Computed values

Within rev-vdW-DF2, Co(0001) with adsorbed CH2N is found to have a nearest-neighbour C_ads–Co_surf distance of 2.12 angstrom, a nearest-neighbour N_ads–Co_surf distance of 1.86 angstrom, an intramolecular C–H bond length of the adsorbed species of 1.10 angstrom and an intramolecular C–N bond length of the adsorbed species of 1.35 angstrom.